Crystal	Symmetry	Case	Functional	Lattice strain perpendicular to the (0001) planes [%]
18R-zinc sulphide	-	+1% (0001) biaxial strain	GGA-PBE	-0.581
Ge2Si5Sn	P3m1, trigonal	-1.6% (0001) biaxial strain	r2SCAN meta-GGA	0.670
Sr3GeS	P3m1	+2% biaxial strain in the (0001) plane	GGA-PBEsol	0.388
SrAl2Si2	P-3m1	+1.5% biaxial strain in the (0001) plane	GGA-PBE	-0.850
MgSe7Zn6	R3m, rhombohedral	-0.8% (0001) biaxial strain	GGA-PBE	0.503
Al2In3P5	R3m, rhombohedral	-1.2% (0001) biaxial strain	GGA-PBE	0.651
LaLuO3	P3m1	-0.75% biaxial strain in the (0001) plane	GGA-PBEsol	0.861
Ta3Ti2WN6	P3	-1.2% biaxial strain in the (0001) plane	GGA-PBE	0.527
Au2In6Sn	P-3m1, trigonal	+1.2% (0001) biaxial strain	r2SCAN meta-GGA	-0.778
AlAsGaN	P3m1, trigonal	-2% (0001) biaxial strain	GGA-PBEsol	1.278
GeO4Si	P321, trigonal	-1.6% (0001) biaxial strain	r2SCAN meta-GGA	0.479
C2SiZr	R3m, rhombohedral	+1.5% (0001) biaxial strain	GGA-PBE	-0.785
Al2Ge2KO8Rb	P3, trigonal	+3% (0001) biaxial strain	GGA-PBE	-1.019
Cd2AlIn3O8	R-3m	+1.2% biaxial strain in the (0001) plane	GGA-PBE	-0.944
CNNbW	P3m1, trigonal	-1.2% (0001) biaxial strain	GGA-PBE	0.569
BaPt5	P6/mmm	-1.5% biaxial strain in the (0001) plane	r2SCAN meta-GGA	1.239